GGA-PBEsol gives orthorhombic Cr2Ir3Pt3 (Fmmm) a density of states within about 0.2 eV of the Fermi level of 0.941 states/eV per atom, a spin polarisation near the Fermi level of 52.16 %, a shear modulus (Hill average) of 179.6 GPa, a Young's modulus (Hill average) of 450.4 GPa, a largest spin moment on one atom of 2.211 μB and a Poisson's ratio (Hill average) of 0.254.
GGA-PBEsol predicts that rhombohedral BaCaSbBr (R-3m) has an electron effective mass of 0.64 m_e.
GGA-PBEsol predicts that CuAu-ordered CuInS2 (P-4m2) has a lowest optical phonon at the zone centre (negative if imaginary) of 65.31 cm⁻¹, a reflectance at 589 nm of 26.59 %, a refractive index at 589 nm of 2.853, an extinction coefficient at 589 nm of 0.836, a refractive index at 193 nm of 1.821 and an extinction coefficient at 193 nm of 1.774. Experimentally, CuInS2 (chalcopyrite, I-42d) has a refractive index of 2.6.
r2SCAN meta-GGA gives monoclinic AuCu3Sn4 (C2/m) a density of states within about 0.2 eV of the Fermi level of 0.305 states/eV per atom.
GGA-PBEsol gives monoclinic La2YScO6 (P2_1/c) a volume of 14 Å³/atom.
rev-vdW-DF2 gives hexagonal NbSe2 (P6_3/mmc) ((0001) in-plane biaxial strain of -3%, no out-of-plane cell relaxation) a density of states within about 0.4 eV of the Fermi level of 0.589 states/eV per atom, an energy relative to the unstrained cell of 24.70 meV/atom and a mean in-plane stress, positive in tension of -6.419 GPa.
MACE-MPA-0 (machine-learned potential) predicts that trigonal Hf3ZrC2Te2 (P3m1) has a shear modulus (Hill average) of 87.61 GPa, a Young's modulus (Hill average) of 222.7 GPa, an elastic constant C11 of 261.5 GPa, an elastic constant C12 of 98.10 GPa, an elastic constant C13 of 115.6 GPa and an elastic constant C33 of 278.4 GPa.
HSE06 hybrid DFT predicts that orthorhombic Ta3NbW2Ag2 (Pmm2) (P = 12 GPa) has a calculated band gap of 0.0 eV.
r2SCAN meta-GGA predicts that rhombohedral TaMo3O8 (R-3) (lattice parameters set to TaRu3O8 values) (remark: doubtful: the result may have an error that comes from the set-up or the analysis) has a largest spin moment on one atom of 1.490 μB.
GGA-PBEsol predicts that orthorhombic NiAg (Pmma) (↑↓↑↓ spin stacking of (010) planes) (remark: doubtful) has a magnetic moment of 0.2 μB/atom.
GFN1-xTB (tight binding) gives tetragonal Pd8Te (I4/mmm) (under uniaxial strain of +1.5% in the [110] direction) a volume of 16 Å³/atom.
TM predicts that orthorhombic C4H12Pb (Pnma) has a calculated smallest direct gap of 4.173 eV.
GLLB-SC gives monoclinic InNbO4 (P2/c) (+1% biaxial strain parallel to (001)) a calculated smallest direct gap of 5.919 eV.
BEEF-vdW gives tetragonal Ta2Ru5Co (P4/mmm) a density of states within about 0.2 eV of the Fermi level of 1.167 states/eV per atom.
HISS predicts that monoclinic K2Li2HfTe4 (C2/m) has a calculated band gap of 1.4 eV.
r²SCAN+rVV10 predicts that orthorhombic W2Ru5Co (Amm2) has a volume of 14 Å³/atom.
vdW-DF-cx gives trigonal Hf2O (P-3m1) an elastic constant C13 of 126.3 GPa, an elastic constant C33 of 319.8 GPa, an elastic constant C44 of 118.5 GPa, a Poisson's ratio (Hill average) of 0.263, a longitudinal speed of sound in a polycrystal of 4.943 km/s and a transverse speed of sound in a polycrystal of 2.804 km/s.
GGA-PBEsol gives orthorhombic perovskite CaZrO3 (+2.4% biaxial strain parallel to (010)) an energy relative to the unstrained cell of 15.06 meV/atom and a mean in-plane stress, positive in tension of 7.749 GPa.
PBE0-1/3 predicts that orthorhombic CaScAgTe3 (Cmcm) has a calculated smallest direct gap of 2.303 eV.
MS-PBEl gives trigonal NiTi (P-3) a density of states within about 0.4 eV of the Fermi level of 1.088 states/eV per atom.
TM predicts that hexagonal NaScTe2 (P6_3/mmc) has a volume of 29 Å³/atom.
r2SCAN meta-GGA predicts that rhombohedral NiZrO3 (R-3) (remark: doubtful) has an electron effective mass of 2.40 m_e.
MACE-MPA-0 (machine-learned potential) gives trigonal MgInFeCl6 (P312) a lowest optical phonon at the zone centre (negative if imaginary) of 47.13 cm⁻¹.
HSE06 hybrid DFT predicts that tetragonal K2HgSiSe4 (I-42m) has a density of 4.596 g/cm³, a mean distance to the nearest neighbour of 2.615 Å, a lattice constant a of 8.100 Å, a lattice constant c of 6.858 Å and a mean distance from the Si site to its 4 nearest neighbours of 2.296 Å.